Simulation summary

compound, system, functional, remark, result
a-InGaZnO4 (cooling rate 3 K/ps), "O atom (bonded to 2 In, 1 Ga and 1 Zn; to 1 In, 1 Ga and 1 Zn without the defect; 3.32 Å from the defect) at an O vacancy holding one H (charge -1; as H on metal; the missing O was bonded to 2 In and 1 Zn; nearest metals Zn at 1.4 Å, Ga at 1.5 Å, In at 2.4 Å, Zn at 2.9 Å and Zn at 3.5 Å)", LAK on r2SCAN geometries, "such values missed their lab check; a learned potential made the glass; metals trap two of the electrons, and in HSE06 such forms are almost never as stable as charge +1; the sign means little, as η is near 1", quadrupole coupling C_Q of ¹⁷O 2.10 MHz
am-HfO2 with a surface OH concentration of 6.7 per nm², "N atom (in C8H25N4Zr; bonded to 2 C and Zr; one of 2 alike) of reacted Zr(NMe2)4 (turned into C8H25N4Zr (with H from the slab, on Hf and O)), coverage 0.84 per nm²", HSE06 ΔSCF on r2SCAN+rVV10 geometries, "not checked against measurements; one small patch, and a learned potential made the glass; other products may be lower", core-level N 1s binding-energy shift (relative to N bonded to 2 C and Zr in gaseous Zr(NMe2)4) -0.39 eV
amorphous SiO2 film surface with an areal OH density of 4.1/nm², "reaction Ru(tmm)(CO)3 → Ru(tmm)(CO)2* + CO (Ru(tmm)(CO)3 = tricarbonyl(trimethylenemethane)ruthenium) at a full inhibitor layer of HCOOH (bound by HCOOH + OH* → CHO2* + H2O; 4.1 per nm²), 1.45 nm² cell", rev-vdW-DF2//r2SCAN+rVV10, not checked against measurements; an unconfirmed saddle; one patch of a glass that a learned potential made; the slab has a lower form, "transition-state energy (relative to the separated reactants) 1.36 eV; activation barrier (from the adsorbed state) 1.83 eV; shift of the transition-state energy by the inhibitor (inhibited less uninhibited surface, each at its best site) 0.27 eV"
gaseous SiMe2Et, name: ethyldimethylsilicon, ωB97M-V without VV10//ωB97X-D3(BJ), not checked against measurements, mean static electronic polarizability 12.6 Å³
CH3CHC(O)CHCCHCHC on the (0001) surface of ruthenium, -, r2SCAN+rVV10//rev-vdW-DF2, the same calculation in rev-vdW-DF2 missed its lab check, "formation energy (against CH4(g), H2O(g) and H2(g)) 6.94 eV"